Simulation summary

We ran r2SCAN molecular dynamics on the recoil ejection of Ge from the surface of bare Ge(100)-p(2×2) surface with asymmetric dimers (topmost Ge, 3-fold coordinated to Ge atoms of the surface, recoiling along the outward normal with an initial 6.674 eV, lateral cell area 1.28 nm², 0 K, single MD trajectory) and found that its force pulling the Ge atom back toward the surface at 13.92 fs is 2.56 eV/Å, its force pulling the Ge atom back toward the surface at 25.88 fs is 3.11 eV/Å, its force pulling the Ge atom back toward the surface at 42.75 fs is 2.38 eV/Å, its force pulling the Ge atom back toward the surface at 63.22 fs is 1.36 eV/Å, its force pulling the Ge atom back toward the surface at 82.89 fs is 1.00 eV/Å and its force pulling the Ge atom back toward the surface at 109.53 fs is 0.74 eV/Å.